At the DFT (r2SCAN) level, NiTi6N7 (I4/mmm) shows a bulk modulus B0 of 288 GPa.
According to DFT (r2SCAN), alpha-Ge3N4 has a bulk modulus B0 of 186 GPa. In experiments on it, the bulk modulus is 178 GPa (α).
At the r2SCAN+rVV10 level, Na2TeI6 (P-31c, no. 163) shows a bulk modulus B0 of 12 GPa.
According to DFT (r2SCAN), MnFe3Si4 (R3) has a bulk modulus B0 of 210 GPa.
At the DFT (r2SCAN) level, Mn2La3PN4 (P4/mmm, no. 123) shows a bulk modulus B0 of 122 GPa.
At the r2SCAN+rVV10 level, As4Te4ICl3 (R3m, no. 160) shows a bulk modulus B0 of 26 GPa.
At the DFT (r2SCAN) level, NiBe4O3 (P-4m2, no. 115) shows a bulk modulus B0 of 205 GPa.
According to DFT (r2SCAN), RuCo2Y2 (C2/c, no. 15) has a bulk modulus B0 of 101 GPa.
According to DFT (r2SCAN), Hf5C4O (C2/m) has a bulk modulus B0 of 240 GPa.
According to DFT (r2SCAN), Mn3Ba4O10 (Cmce, no. 64) has a bulk modulus B0 of 112 GPa.
According to r2SCAN+U, Fe5Na3O12 (I4_1/acd, no. 142) has a bulk modulus B0 of 90 GPa.
According to DFT (r2SCAN), LiPN2 (Pca2_1, no. 29) has a bulk modulus B0 of 144 GPa.